First-principles data

r²SCAN predicts that the (110) surface of Sr2Ru3O8 in C2/m (ending in O over O and Sr, from the bulk band edges) has a CBM depth below vacuum of 3.32 eV.

DD-RSH-CAM gives interstitial K in HfO2 in Pca21 (remark: further charges may be stable) a no-phonon line energy for hole trapping by the defect in charge state 0 of 5.50 eV, a Franck-Condon shift dFC for capture of a hole by a center of charge 0 of 1.38 eV, a mean phonon energy Eph for capture of a hole by the 0 charge state of 58 meV, a lower-bound estimate of the Huang–Rhys parameter S for hole trapping in charge state 0 of 23.8, a classical nonradiative hole-trapping barrier (defect charge 0 before capture) of 3.06 eV and an emission peak energy for radiative hole capture in charge state 0 of 4.11 eV.

HSE06 gives a (001)-oriented surface of Gd1 La15 O24 in C2 (outermost layer La3GdO6, subsurface LaO2, from the bulk band edges) an ionisation energy of 5.14 eV.

r2SCAN with HSE06 band edges gives a Sb-on-Ti antisite in O6 Sb1 Sc1 Ti1 in P-31c (remark: further charges may be stable) a donor level (+1/0) above Ev of 3.84 eV and a donor level (+1/0) below Ec of 0.60 eV.

r²SCAN gives a (10-1)-oriented surface of C3 Nb2 Ti1 in C2/m (outermost layer C3 Nb2 Ti1, subsurface C3 Nb2 Ti1) an outward relaxation of surface C atoms relative to the slab center of 0.02 angstrom, an outward relaxation of surface Nb atoms relative to the slab center of -0.13 angstrom and an outward relaxation of surface Ti atoms relative to the slab center of -0.12 angstrom.

r2SCAN with HSE06 band edges predicts that interstitial N in ordered Ga0.5Al0.5N in I-42d (in the growth that favours it most) (remark: further charges may be stable) has a defect formation energy ΔHD,q (q = +3, EF = EV) of 3.01 eV, a defect formation energy ΔHD,q (q = +2, EF = EV) of 3.02 eV, a defect formation energy ΔHD,q (q = +1, EF = EV) of 3.66 eV, a defect formation energy ΔHD,q (q = 0, EF = EV) of 5.81 eV and a defect formation energy ΔHD,q (q = -1, EF = EV) of 9.02 eV.

r2SCAN+U predicts that a (100)-oriented surface of As2 Fe1 In1 O8 in I-4m2 (outermost layer 2 O, subsurface FeInAs2O4) has a specific surface energy of 0.55 J m⁻².

HSE06 predicts that an Al vacancy defect in Al1 K2 Li1 P2 in Ibam (remark: further charges may be stable) has a triple donor level (+3/+2) above Ev of 0.40 eV, a triple donor level (+3/+2) below Ec of 2.25 eV, a double donor level (+2/+1) above Ev of 0.88 eV, a double donor level (+2/+1) below Ec of 1.77 eV, a transition level (+1/-1) above Ev of 0.95 eV and a transition level (+1/-1) below Ec of 1.69 eV.

r²SCAN gives a neutral Hf vacancy in HfZr3O8 in I-42m (Hf-rich) (remark: ends as O on Hf's site beside a vacancy of O) an energy of formation of 14.99 eV.

r2SCAN with HSE06 band edges gives Ce replacing Sr in In1 O6 Rh1 Sr3 in R-3c (in the growth that favours it most) (remark: further charges may be stable) a defect formation energy ΔHD,q (q = +2, EF = EV) of -1.22 eV, a defect formation energy ΔHD,q (q = +1, EF = EV) of 0.10 eV and a defect formation energy ΔHD,q (q = 0, EF = EV) of 2.90 eV.

r²SCAN gives a self-trapped hole in Zn2WO4 in C2/c (remark: no self-trapped carrier was found) a self-trapping energy of 0.00 eV.

r²SCAN gives Fe on Ga's site next to interstitial Be in wurtzite GaN in P63mc a double donor level (+2/+1) above Ev of 0.87 eV and a donor level (+1/0) above Ev of 2.23 eV.